DFT results

Formula  Theory  Remark  Result
amorphous Ge–As–Se (28 at.% Ge, 41 at.% As and 31 at.% Se)  r²SCAN+rVV10  a learned potential made the glass  c$_v$ (harmonic, 100 K) 0.219 kJ/(kg K); c$_v$ (harmonic, 150 K) 0.268 kJ/(kg K); c$_v$ (harmonic, 200 K) 0.292 kJ/(kg K); c$_v$ (harmonic, 250 K) 0.304 kJ/(kg K); c$_v$ (harmonic, 300 K) 0.312 kJ/(kg K); c$_v$ (harmonic, 400 K) 0.320 kJ/(kg K)
amorphous In42Sn27Ge18Si13 oxide  r²SCAN+rVV10  a learned potential made the glass  c$_v$ (harmonic, 100 K) 0.174 kJ/(kg K); c$_v$ (harmonic, 150 K) 0.256 kJ/(kg K); c$_v$ (harmonic, 200 K) 0.320 kJ/(kg K); c$_v$ (harmonic, 250 K) 0.369 kJ/(kg K); c$_v$ (harmonic, 300 K) 0.406 kJ/(kg K); c$_v$ (harmonic, 400 K) 0.456 kJ/(kg K)
amorphous Si53B47 oxynitride with 25% N  r²SCAN+rVV10  a learned potential made the glass; the cells have voids  c$_v$ (harmonic, 100 K) 0.261 kJ/(kg K); c$_v$ (harmonic, 150 K) 0.416 kJ/(kg K); c$_v$ (harmonic, 200 K) 0.555 kJ/(kg K); c$_v$ (harmonic, 250 K) 0.676 kJ/(kg K); c$_v$ (harmonic, 300 K) 0.781 kJ/(kg K); c$_v$ (harmonic, 400 K) 0.949 kJ/(kg K)
amorphous HfGaZrO$_x$ (Hf:Ga:Zr = 67:27:6)  r²SCAN+rVV10  a learned potential made the glass  c$_v$ (harmonic, 100 K) 0.130 kJ/(kg K); c$_v$ (harmonic, 150 K) 0.194 kJ/(kg K); c$_v$ (harmonic, 200 K) 0.245 kJ/(kg K); c$_v$ (harmonic, 250 K) 0.283 kJ/(kg K); c$_v$ (harmonic, 300 K) 0.310 kJ/(kg K); c$_v$ (harmonic, 400 K) 0.346 kJ/(kg K)
amorphous Hf-Al-O-N (cation ratio Hf:Al = 65:35, N/(N+O) = 0.5)  r²SCAN+rVV10  a learned potential made the glass  c$_v$ (harmonic, 100 K) 0.118 kJ/(kg K); c$_v$ (harmonic, 150 K) 0.178 kJ/(kg K); c$_v$ (harmonic, 200 K) 0.228 kJ/(kg K); c$_v$ (harmonic, 250 K) 0.268 kJ/(kg K); c$_v$ (harmonic, 300 K) 0.299 kJ/(kg K); c$_v$ (harmonic, 400 K) 0.339 kJ/(kg K)
amorphous Ge–As–Se (25 at.% Ge, 45 at.% As and 30 at.% Se)  r²SCAN+rVV10  a learned potential made the glass  c$_v$ (harmonic, 500 K) 0.323 kJ/(kg K); c$_v$ (harmonic, 600 K) 0.325 kJ/(kg K)
amorphous SiTe (atomic ratio Si:Te = 20:80)  r²SCAN+rVV10  a learned potential made the glass  c$_v$ (harmonic, 500 K) 0.227 kJ/(kg K); c$_v$ (harmonic, 600 K) 0.228 kJ/(kg K)
amorphous TaTiSiTeO$_x$ (Ta:Ti:Si:Te = 31:31:17:21)  r²SCAN+rVV10  a learned potential made the glass  c$_v$ (harmonic, 100 K) 0.171 kJ/(kg K); c$_v$ (harmonic, 150 K) 0.255 kJ/(kg K); c$_v$ (harmonic, 200 K) 0.322 kJ/(kg K); c$_v$ (harmonic, 250 K) 0.373 kJ/(kg K); c$_v$ (harmonic, 300 K) 0.412 kJ/(kg K); c$_v$ (harmonic, 400 K) 0.465 kJ/(kg K)
amorphous In76Sn17Hf7 oxide  r²SCAN+rVV10  a learned potential made the glass  c$_v$ (harmonic, 500 K) 0.407 kJ/(kg K); c$_v$ (harmonic, 600 K) 0.418 kJ/(kg K)
amorphous Hf-Al-O-N (cation ratio Hf:Al = 82:18, N/(N+O) = 0.14)  r²SCAN+rVV10  a learned potential made the glass  c$_v$ (harmonic, 500 K) 0.343 kJ/(kg K); c$_v$ (harmonic, 600 K) 0.356 kJ/(kg K)
amorphous Si-Ca-O-N (cation ratio Si:Ca = 66:34, N/(N+O) = 0.52)  r²SCAN+rVV10  a learned potential made the glass  c$_v$ (harmonic, 100 K) 0.243 kJ/(kg K); c$_v$ (harmonic, 150 K) 0.393 kJ/(kg K); c$_v$ (harmonic, 200 K) 0.518 kJ/(kg K); c$_v$ (harmonic, 250 K) 0.621 kJ/(kg K); c$_v$ (harmonic, 300 K) 0.706 kJ/(kg K); c$_v$ (harmonic, 400 K) 0.828 kJ/(kg K)
amorphous TaSiZrO$_x$ (Ta:Si:Zr = 54:25:21)  r²SCAN+rVV10  a learned potential made the glass  c$_v$ (harmonic, 100 K) 0.148 kJ/(kg K); c$_v$ (harmonic, 150 K) 0.221 kJ/(kg K); c$_v$ (harmonic, 200 K) 0.279 kJ/(kg K); c$_v$ (harmonic, 250 K) 0.324 kJ/(kg K); c$_v$ (harmonic, 300 K) 0.359 kJ/(kg K); c$_v$ (harmonic, 400 K) 0.407 kJ/(kg K)
amorphous Sb32Si13Te55  r²SCAN+rVV10  a learned potential made the glass  c$_v$ (harmonic, 500 K) 0.218 kJ/(kg K); c$_v$ (harmonic, 600 K) 0.219 kJ/(kg K)
amorphous Si84H8N8 at 2.337 g/cm³  r²SCAN+rVV10  a learned potential made the glass  c$_v$ (harmonic, 100 K) 0.290 kJ/(kg K); c$_v$ (harmonic, 150 K) 0.460 kJ/(kg K); c$_v$ (harmonic, 200 K) 0.590 kJ/(kg K); c$_v$ (harmonic, 250 K) 0.683 kJ/(kg K); c$_v$ (harmonic, 300 K) 0.749 kJ/(kg K); c$_v$ (harmonic, 400 K) 0.833 kJ/(kg K)
amorphous SiN (atomic ratio Si:N = 93:7, ρ = 2.264 g/cm³)  r²SCAN+rVV10  a learned potential made the glass  c$_v$ (harmonic, 500 K) 0.839 kJ/(kg K); c$_v$ (harmonic, 600 K) 0.862 kJ/(kg K)
amorphous Fe–Ti–P (74 at.% Fe, 10 at.% Ti and 16 at.% P)  r²SCAN  a learned potential made the glass  c$_v$ (harmonic, 500 K) 0.471 kJ/(kg K); c$_v$ (harmonic, 600 K) 0.476 kJ/(kg K)